Q: What does HSE06-D3(BJ)//r²SCAN+rVV10 give for the reaction Zr(NMe2)2* + F* + HNMe2(g) → Zr(NMe2)3* + HF(g) at a top Zr atom (originally bonded to 6 F; already out on the surface, 6.4 Å from its lattice site) on fluorinated m-ZrO2(-111) with 18.0 F/nm² (in a rebuilt form of the surface, 1.33 nm² cell) (remark: not checked against measurements; includes a rearrangement of the surface; the last uptake includes an O atom's return to its site; the surface has many rebuilt forms, and lower ones may exist; the surface is metastable, as it has a lower form)?
A: The reaction energy of the ligand's uptake is 1.30 eV.

Task: estimate the HSE06-D3(BJ)//r²SCAN+rVV10 result for the reaction ZrI* + F* + HI(g) → ZrI2* + HF(g) at a top Zr atom (originally bonded to 6 F) on amorphous ZrF4 (1.39 nm² cell) (remark: not checked against measurements; one site of one small amorphous model).
Answer: reaction energy of the ligand's uptake 0.41 eV

Q: What does ωB97M-V//r²SCAN+rVV10 give for the reaction Mn* + Cl* + C2H6(g) → Mn(C2H5)* + HCl(g) at a top Mn atom (originally bonded to 5 Cl) on MnCl2(10-14) facet (1.58 nm² cell) (remark: not checked against measurements)?
A: The reaction energy of the ligand's uptake is 2.70 eV.

Q: What does HSE06-D3(BJ)//r²SCAN+rVV10 give for the reaction Ga(C2H5)2* + F* + C2H6(g) → Ga(C2H5)3* + HF(g) at a top Ga atom (originally bonded to 5 F) on GaF3(01-12) at its fivefold site (2.01 nm² cell) (remark: not checked against measurements; a state may be metastable)?
A: The reaction energy of the ligand's uptake is 1.63 eV.

Q: What does RPBE//r²SCAN+rVV10 give for the reaction Zr(HCOO)2* + F* + HCOOH(g) → Zr(HCOO)3* + HF(g) at the added Zr atom (originally bonded to 6 F) on β-ZrF4(100) with one added ZrF4 unit (1.54 nm² cell) (remark: not checked against measurements)?
A: The reaction energy of the ligand's uptake is -0.01 eV.

Task: estimate the ωB97M-V//r²SCAN+rVV10 result for the reaction Ga* + Cl* + iPrOH(g) → Ga(OiPr)* + HCl(g) at a top Ga atom (originally bonded to 3 N and 2 Cl) on GaN(0001), with three Cl for every four top Ga atoms (1.05 nm² cell) (remark: not checked against measurements; the polar slab has an unscreened field).
Answer: reaction energy of the ligand's uptake 0.34 eV

Task: estimate the rev-vdW-DF2//r²SCAN+rVV10 result for the reaction Al* + F* + Sn(acac)2(g) → Al(acac)* + SnF(acac)(g) at a top Al atom (originally bonded to 6 F) on α-AlF3(01-12) at its sixfold site (1.92 nm² cell) (remark: not checked against measurements).
Answer: reaction energy of the ligand's uptake -1.31 eV

Q: What does r²SCAN+rVV10 give for the reaction Cu(SCH3)* + Cl* + CH3SH(g) → Cu(SCH3)2* + HCl(g) at a top Cu atom (originally bonded to 4 Cl) on CuCl2(001) facet (1.67 nm² cell) (remark: not checked against measurements; a lower magnetic state may exist)?
A: The reaction energy of the ligand's uptake is -0.22 eV.

Task: estimate the RPBE//r²SCAN+rVV10 result for the reaction MgCl2* + N2H4(g) → MgCl2(N2H4)* at a top Mg atom (originally bonded to 5 O) on pristine MgO(100) surface (1.41 nm² cell) (remark: not checked against measurements; a state may be metastable).
Answer: reaction energy of the ligand's uptake -0.42 eV

Task: estimate the HSE06-D3(BJ)//r²SCAN+rVV10 result for the reaction Hf* + F* + HCOOH(g) → Hf(HCOO)* + HF(g) at a top Hf atom (originally bonded to 6 F) on amorphous HfOF2 (1.39 nm² cell) (remark: not checked against measurements; one site of one small amorphous model).
Answer: reaction energy of the ligand's uptake -0.33 eV

Q: What does ωB97M-V//r²SCAN+rVV10 give for the reaction Zn* + en(g) → Zn(en)* (en = ethylenediamine) at a top Zn atom (originally bonded to 5 F) on ZnF2(110) facet (1.65 nm² cell) (remark: not checked against measurements)?
A: The reaction energy of the ligand's uptake is -2.96 eV.

Task: estimate the r²SCAN+rVV10 result for the reaction Sr* + CO(g) → Sr(CO)* at a top Sr atom (originally bonded to 7 F) on SrF2(111) facet (1.29 nm² cell) (remark: not checked against measurements).
Answer: reaction energy of the ligand's uptake -0.22 eV